HSE06 run on monoclinic HfO₂, pair made of a N-on-O substitution and a N-on-O substitution (N_O–N_O), at O sites with 4 Hf neighbors (average 2.20 Å) and 4 Hf neighbors (average 2.20 Å), spin moment 1 μB in the -1 charge state and 0 μB in the -2 charge state, with the -2 charge state in a metastable structure (remark: one charge is never the lowest (negative U); the pair isn't bound at some charges; such energies were too low in their lab check) finished: vertical luminescence energy for conduction-band electron capture, initial defect charge -1 = 2.55 eV, Franck-Condon photoionization energy for electron release from charge -2 = 4.71 eV